DFT results

DFT-r2SCAN predicts that Gd<sub>2</sub>Zn(SO<sub>4</sub>)<sub>2</sub>(TeO<sub>3</sub>)<sub>2</sub> [P-1, #2] has a Curie–Weiss temperature of -0.25 K. DFT-r2SCAN gives Hf<sub>3</sub>PtAu<sub>2</sub>Zn<sub>3</sub> [P-62m, #189] an incompressibility of 153 GPa. DFT-r2SCAN predicts that CuFeCrTe<sub>4</sub> [P4<sub>1</sub>22, #91] has a V<sub>zz</sub>(Cu) of -0.42 ×10²¹ V/m², a (V<sub>xx</sub> − V<sub>yy</sub>)/V<sub>zz</sub> at the Cu site of 0.95, an unsigned quadrupole coupling constant (QCC) of Cu of 2.24 MHz, a frequency of the uppermost Cu NQR line of 1.28 MHz, a V<sub>zz</sub>(Fe) of -11.7 ×10²¹ V/m² and a (V<sub>xx</sub> − V<sub>yy</sub>)/V<sub>zz</sub> at the Fe site of 0.23. DFT-r2SCAN gives Sc<sub>3</sub>PtCu<sub>2</sub>In<sub>3</sub> [P-62m, #189] a reflectivity (450 nm) of 41 %, a reflectivity (550 nm) of 58 %, a reflectivity (633 nm) of 60 % and a reflectivity (650 nm) of 59 %. DFT-r2SCAN gives Rb<sub>2</sub>NaNp<sub>3</sub>O<sub>12</sub> [R-3m, #166] a density-of-states mass of conduction electrons of 23 m₀, an effective density of states at the conduction band edge at room temperature of 2.8e+21 per cm³, an energy of the next conduction band above the lowest one of 0.01 eV, a hole effective mass m<sub>h</sub>* of 7.5 m₀, a hole density-of-states effective mass of 8.6 m₀ and a 300 K effective density of valence-band states N<sub>V</sub> of 6.3e+20 per cm³. r2SCAN+U shifted to the HSE06 gap gives CuNiV<sub>4</sub>O<sub>12</sub> [C2, #5] a direct absorption edge (α = 1 μm⁻¹) of 3.54 eV, a calculated onset–gap separation (E<sub>onset</sub> − E<sub>gap</sub>) of 0.18 eV, a direct absorption edge (α = 10 μm⁻¹) of 5.01 eV, an α at 589 nm (direct transitions only) of 0.00 per μm and an ideal PCE at 0.5 μm absorber thickness (direct transitions only) of 0.3 %. DFT-r2SCAN gives LaMgZn<sub>17</sub> [R3m, #160] a lanthanum 5d occupation number per atom of 3.6, a DOS-weighted average of E − E<sub>F</sub> over occupied La 5d states of -2.19 eV, a lanthanum 4f occupation number per atom of 0.2, a DOS-weighted average of E − E<sub>F</sub> over occupied La 4f states of -1.89 eV, a zinc 3d occupation number per atom of 10 and a DOS-weighted average of E − E<sub>F</sub> over occupied Zn 3d states of -7.83 eV. r2SCAN+rVV10 gives C<sub>10</sub>H<sub>22</sub>Cl<sub>4</sub>N<sub>2</sub>Pt [P2<sub>1</sub>/c, #14] a V<sub>zz</sub>(N) of -1.47 ×10²¹ V/m², a (V<sub>xx</sub> − V<sub>yy</sub>)/V<sub>zz</sub> at the N site of 0.70, an unsigned quadrupole coupling constant (QCC) of N of 0.728 MHz and a frequency of the uppermost N NQR line of 0.673 MHz.